Computed values

tetragonal CdHg2SnTe4 [I-4] was studied in r²SCAN+D3(BJ)-ATM, where its hole mass (harmonic mean over directions) equals 0.645 m_e. trigonal AlInN3Sc [P3m1] ((0001)-plane biaxial strain: +2%) was studied in DFT-PBEsol, where its calculated band gap equals 1.67 eV. HfW2Si6 [C222] was studied in HSEsol, where its calculated band gap equals 0.00 eV. Mg2CdZnTe4 [Pmm2] was studied in PET-MAD-S 1.6 (machine-learned potential), where its bulk modulus equals 38 GPa.